| compound | space group | system | method | remark | result |
|---|---|---|---|---|---|
| FePdNiPt | P4/mmm | biaxial ε$_{∥}$ = -2.4%, (001) plane | GGA-PBEsol | - | density of states within about 0.2 eV of the Fermi energy 0.941 states/eV per atom; spin polarization P close to the Fermi level -60.25 %; largest single-site spin moment (m$_{max}$) 3.074 μB; strain-induced change in total energy 14.62 meV per atom; avg. in-plane stress (+ = tension) -7.774 GPa |
| rutile niobium dioxide | P4$_{2}$/mnm | at a pressure of 6 GPa | WC | - | density of states within about 0.2 eV of the Fermi energy 0.476 states/eV per atom |
| ZrGeSi | C2/c | uniaxial [001] strain of -3.6%, laterally clamped | GGA-PBEsol | - | density of states within about 0.2 eV of the Fermi energy 0.309 states/eV per atom; strain-induced change in total energy 24.32 meV per atom; axial stress under uniaxial loading (tensile positive) -13.06 GPa |
| CuBaH$_{3}$ | Pm$\bar{3}$m | - | vdW-DF-cx | doubtful | density of states within about 0.2 eV of the Fermi energy 0.057 states/eV per atom |